Calculated properties

ordered K<sub>1.5</sub>Rb<sub>0.5</sub>NiO<sub>2</sub> (Amm2)
functional: SevenNet-0+D3(BJ) (machine-learned potential)
shear modulus (Hill average): 13.78 GPa
Young's modulus (Hill average): 35.78 GPa
highest zone-centre vibration of the computed cell: 835.5 cm⁻¹
energy of mixing from Rb2NiO2 and K2NiO2 in the I4/mmm structure: 5.146 meV/atom
Poisson's ratio (Hill average): 0.298
longitudinal speed of sound in a polycrystal: 3.920 km/s